Simulation summary

compound	symmetry	case	functional	remark	base-10 logarithm of the solid solubility of oxygen at 100 °C in atoms per matrix atom	base-10 logarithm of the solid solubility of oxygen at 400 °C in atoms per matrix atom	base-10 logarithm of the solid solubility of oxygen at 800 °C in atoms per matrix atom
PtAl2	Fm-3m	interstitial O, under 1 bar each of H2O and H2, if no compound forms	r2SCAN	not checked against measurements; the lowest interstitial has a host atom off its site, which may take a high barrier to reach; in the undisturbed crystal it would dissolve less, bind to vacancies more strongly and perhaps move faster; beyond the dilute limit, so only a formal value	-0.1	-0.3	-0.2
molybdenum nitride (MoN)	#62	O in an interstitial position (O_{i}), kick-out configuration with O on the N site, in equilibrium with 1 bar H2O and 1 bar H2, provided no compound precipitates	r²SCAN+rVV10 on rescaled r²SCAN geometries	not checked against measurements; the defect's cell may have distorted, which slightly raises its energy; the lowest interstitial has a host atom off its site, which may take a high barrier to reach; in the undisturbed crystal it would dissolve less, bind to vacancies much more strongly and perhaps move faster	-44.2	-25.3	-16.4